Computed values

r2SCAN on HSE06 geometries predicts that a complex of a C-on-O substitution and a F-on-O substitution in o-hafnium oxide (Pca21) (charge 0, spin 1/2, on the O site with 3 Hf at a mean 2.10 Å and the O site with 4 Hf at a mean 2.18 Å, about C1 symmetry, nucleus: O with 4 Hf at 2.14 to 2.25 Å, 2.53 Å from the atom with the most spin) (remark: this charge is never the stable one; the electron may be partly the host's own; in a test radical the isotropic part was over 25% off the all-electron value) has an a_iso(¹⁷O) of -32.7 MHz and an anisotropic ¹⁷O hyperfine coupling constant b (A∥ = a + 2b) of -10.2 MHz.

rev-vdW-DF2 predicts that the band of the symmetric C-H stretch of CH3 bonded to Ga (2 modes per cell) at the reacting site after the step O-SiMe3* + GaMe3 → O-GaMe2* + SiMe4 (earlier: SiMe3(NMe2) binds at O-H and loses NMe2 as HNMe2) on α-cristobalite SiO2(101) with a single-silanol density of 4.9 nm⁻² (cell area 1.6 nm²) (remark: such values missed their lab check in r2SCAN+rVV10; the product may have lower forms) has a harmonic band position averaged over modes with intensities as weights of 2950 1/cm.